C-type yttrium oxide, Cl-for-O substitution (ClO), net spin 0 μB at charge +1 and 1 μB at charge 0 | HISS (remark: such values missed their lab check) | relaxation energy (charge +1, from the geometry of charge 0): 1.39 eV | Huang Rhys factor (charge +1, from the geometry of charge 0): 36 | effective phonon energy (charge +1, along the +1/0 configuration coordinate): 34 meV | effective phonon energy (charge 0, along the +1/0 configuration coordinate): 35 meV
cubic diamond (carbon), substitutional Li dopant (LiC), net spin 1 μB at charge -2 and 0 μB at charge -3 | DFT (r2SCAN) (remark: an unsure charge correction; such values missed their lab check) | relaxation energy (charge -2, from the geometry of charge -3): 0.13 eV | Huang Rhys factor (charge -2, from the geometry of charge -3): 2.1 | effective phonon energy (charge -2, along the -2/-3 configuration coordinate): 65 meV | relaxation energy (charge -3, from the geometry of charge -2): 0.25 eV | Huang Rhys factor (charge -3, from the geometry of charge -2): 3.0 | effective phonon energy (charge -3, along the -2/-3 configuration coordinate): 84 meV
IGZO [P2/m, #10], Mg–Zn complex (MgZn–ZnGa), with its cations ordered, net spin 1 μB at charge 0 and 0 μB at charge -1 | HISS (remark: such values missed their lab check) | relaxation energy (charge 0, from the geometry of charge -1): 1.07 eV | Huang Rhys factor (charge 0, from the geometry of charge -1): 31 | effective phonon energy (charge 0, along the 0/-1 configuration coordinate): 30 meV | relaxation energy (charge -1, from the geometry of charge 0): 1.32 eV | Huang Rhys factor (charge -1, from the geometry of charge 0): 35 | effective phonon energy (charge -1, along the 0/-1 configuration coordinate): 34 meV
beta-Si3N4 [P63/m], Al on Si's site next to C on Si's site, net spin 0 μB at charge -1 and 1 μB at charge -2 | DD-r2SCAN (remark: the pair isn't bound at some charges; from an extrapolated curve; such values missed their lab check) | relaxation energy (charge -2, from the geometry of charge -1): 2.54 eV | Huang Rhys factor (charge -2, from the geometry of charge -1): 58
corundum (alumina), Ga–vacancy complex (GaAl–VO), net spin 0 μB at charge +2 and 1 μB at charge +1, in a metastable form at charge +1 | DD-r2SCAN (remark: one charge is never the lowest (negative U); such values missed their lab check) | relaxation energy (charge +2, from the geometry of charge +1): 1.59 eV | Huang Rhys factor (charge +2, from the geometry of charge +1): 27 | effective phonon energy (charge +2, along the +2/+1 configuration coordinate): 52 meV | relaxation energy (charge +1, from the geometry of charge +2): 1.59 eV | Huang Rhys factor (charge +1, from the geometry of charge +2): 27 | effective phonon energy (charge +1, along the +2/+1 configuration coordinate): 52 meV
rutile titanium dioxide, Cu-for-Ti substitution (CuTi), net spin 1 μB at charge -2 and 0 μB at charge -3 | HISS (remark: depends on the cell's size; such values missed their lab check) | relaxation energy (charge -2, from the geometry of charge -3): 0.86 eV | Huang Rhys factor (charge -2, from the geometry of charge -3): 17 | effective phonon energy (charge -2, along the -2/-3 configuration coordinate): 42 meV | relaxation energy (charge -3, from the geometry of charge -2): 0.83 eV | Huang Rhys factor (charge -3, from the geometry of charge -2): 19 | effective phonon energy (charge -3, along the -2/-3 configuration coordinate): 36 meV
ordered Hf₀.₅Zr₀.₅O₂ [Pc, #7], N interstitial (Nᵢ), net spin 0 μB at charge +3 and 1 μB at charge +2, in a metastable form at charge +3 | hybrid DFT (HSE06) (remark: such values missed their lab check) | relaxation energy (charge +3, from the geometry of charge +2): 1.46 eV | Huang Rhys factor (charge +3, from the geometry of charge +2): 37 | effective phonon energy (charge +3, along the +3/+2 configuration coordinate): 35 meV | relaxation energy (charge +2, from the geometry of charge +3): 1.42 eV | Huang Rhys factor (charge +2, from the geometry of charge +3): 32 | effective phonon energy (charge +2, along the +3/+2 configuration coordinate): 40 meV
monoclinic ZrO2 [P21/c], Ga on Zr's site, net spin 3 μB at charge +2 and 2 μB at charge +1 | DD-r2SCAN (remark: the same atoms are lower as another defect; from an extrapolated curve; such values missed their lab check) | relaxation energy (charge +2, from the geometry of charge +1): 1.13 eV | Huang Rhys factor (charge +2, from the geometry of charge +1): 28
3C-SiC [F-43m], Au on Si's site, net spin 1 μB at charge +2 and 2 μB at charge +1 | DFT (r2SCAN) (remark: one charge would lose its carrier to a band; such values missed their lab check) | relaxation energy (charge +2, from the geometry of charge +1): 0.15 eV | Huang Rhys factor (charge +2, from the geometry of charge +1): 2.1 | effective phonon energy (charge +2, along the +2/+1 configuration coordinate): 46 meV | relaxation energy (charge +1, from the geometry of charge +2): 0.17 eV | Huang Rhys factor (charge +1, from the geometry of charge +2): 2.5 | effective phonon energy (charge +1, along the +2/+1 configuration coordinate): 52 meV
silicon-I, Bi–Bi complex (BiSi–BiSi), net spin 1 μB at charge +1 and 0 μB at charge 0 | DD-r2SCAN (remark: one charge is never the lowest (negative U); it has rearranged away from the named sites; the pair isn't bound at some charges; such values missed their lab check) | relaxation energy (charge +1, from the geometry of charge 0): 0.35 eV
rutile SnO2 [P42/mnm], Cr on Sn's site, net spin 2 μB at charge 0 and 3 μB at charge -1 | HISS (remark: such values missed their lab check) | relaxation energy (charge 0, from the geometry of charge -1): 0.94 eV | Huang Rhys factor (charge 0, from the geometry of charge -1): 13 | effective phonon energy (charge 0, along the 0/-1 configuration coordinate): 67 meV | relaxation energy (charge -1, from the geometry of charge 0): 0.97 eV | Huang Rhys factor (charge -1, from the geometry of charge 0): 14 | effective phonon energy (charge -1, along the 0/-1 configuration coordinate): 66 meV
alpha-quartz silica, C–F complex (CO–FO), net spin 1 μB at charge +2 and 0 μB at charge +1, in a metastable form at charge +1 | HISS (remark: one charge is never the lowest (negative U); a lower electronic state was found; the pair isn't bound at some charges; such values missed their lab check) | relaxation energy (charge +2, from the geometry of charge +1): 2.42 eV | relaxation energy (charge +1, from the geometry of charge +2): 2.44 eV
wurtzite AlN [P63mc], interstitial O, net spin 0 μB at charge 0 and 1 μB at charge -1 | DD-r2SCAN (remark: one charge is never the lowest (negative U); from an extrapolated curve; such values missed their lab check) | relaxation energy (charge -1, from the geometry of charge 0): 4.82 eV
alpha-gallium nitride, Sc–F complex (Sc_Ga–Fᵢ), net spin 1 μB at charge 0 and 0 μB at charge -1 | HISS (remark: one charge is never the lowest (negative U); from an extrapolated curve; such values missed their lab check) | relaxation energy (charge 0, from the geometry of charge -1): 1.24 eV
monoclinic hafnium oxide, Ni interstitial (Niᵢ), net spin 0 μB at charge 0 and 1 μB at charge -1 | HISS (remark: a lower electronic state was found; one charge is never the lowest (negative U); from an extrapolated curve; such values missed their lab check) | relaxation energy (charge -1, from the geometry of charge 0): 1.01 eV | Huang Rhys factor (charge -1, from the geometry of charge 0): 26
wurtzite zinc oxide [P6₃mc, #186], Te-for-O substitution (TeO), net spin 0 μB at charge +6 and 1 μB at charge +5 | DD-r2SCAN (remark: the same atoms are lower as another defect; it has rearranged away from the named sites; one charge is never the lowest (negative U); an unsure charge correction; such values missed their lab check) | relaxation energy (charge +6, from the geometry of charge +5): 2.45 eV
zinc blende gallium arsenide, Ru-for-Ga substitution (RuGa) | r2SCAN with HSE06 band edges (remark: unreliable, as a larger cell changes the relaxation energy greatly) | relaxation energy (electron capture at charge +1): 0.20 eV
c-indium oxide, Ti–vacancy complex (TiIn–VO), on the In site with 6 O neighbours at a mean 2.19 Å, net spin 1 μB at charge +2 and 0 μB at charge +1, in a metastable form at charge +1 | hybrid DFT (HSE06) (remark: a lower state was found; one charge is never the lowest (negative U); the pair isn't bound at some charges; such values missed their lab check) | relaxation energy (charge +2, from the geometry of charge +1): 0.55 eV | Huang Rhys factor (charge +2, from the geometry of charge +1): 31 | effective phonon energy (charge +2, along the +2/+1 configuration coordinate): 12 meV | effective phonon energy (charge +1, along the +2/+1 configuration coordinate): 12 meV
beta-Ga2O3 [C2/m], Zr on Ga's site next to a vacancy of Ga, on the Ga site with 4 O neighbours at a mean 1.84 Å and the Ga site with 6 O neighbours at a mean 2.00 Å, net spin 1 μB at charge -1 and 0 μB at charge -2, in a metastable form at charge -1 and -2 | HISS (remark: one charge is never the lowest (negative U); such values missed their lab check) | relaxation energy (charge -1, from the geometry of charge -2): 1.39 eV | Huang Rhys factor (charge -1, from the geometry of charge -2): 33 | effective phonon energy (charge -1, along the -1/-2 configuration coordinate): 37 meV | relaxation energy (charge -2, from the geometry of charge -1): 1.42 eV | Huang Rhys factor (charge -2, from the geometry of charge -1): 31 | effective phonon energy (charge -2, along the -1/-2 configuration coordinate): 41 meV
zinc blende cadmium telluride, Zr-for-Cd substitution (ZrCd), net spin 0 μB at charge +2 and 1 μB at charge +1 | DFT (r2SCAN) (remark: such values missed their lab check) | relaxation energy (charge +2, from the geometry of charge +1): 0.21 eV | Huang Rhys factor (charge +2, from the geometry of charge +1): 15 | effective phonon energy (charge +2, along the +2/+1 configuration coordinate): 13 meV | relaxation energy (charge +1, from the geometry of charge +2): 0.22 eV | Huang Rhys factor (charge +1, from the geometry of charge +2): 15 | effective phonon energy (charge +1, along the +2/+1 configuration coordinate): 14 meV
rhombohedral LaAlO3 [R-3c], Co on Al's site, net spin 1 μB at charge +1 and 0 μB at charge 0 | DD-r2SCAN (remark: a lower electronic state was found; such values missed their lab check) | relaxation energy (charge +1, from the geometry of charge 0): 0.81 eV | Huang Rhys factor (charge +1, from the geometry of charge 0): 14 | effective phonon energy (charge +1, along the +1/0 configuration coordinate): 47 meV | relaxation energy (charge 0, from the geometry of charge +1): 0.84 eV | Huang Rhys factor (charge 0, from the geometry of charge +1): 15 | effective phonon energy (charge 0, along the +1/0 configuration coordinate): 48 meV